Simulation summary

Cs2ZnBrCl3 (space group Pnma) by HSEsol -> heat of formation -1.81 eV/atom
Cs2NiFeO4 (cesium nickel iron oxide) (space group P2221) by r2SCAN+U -> heat of formation -1.47 eV/atom
PrRu4P12 (space group Im-3) by GGA-PBE -> heat of formation -0.68 eV/atom
Be2AlCl3F4 (space group Fmmm) by r²SCAN -> heat of formation -2.80 eV/atom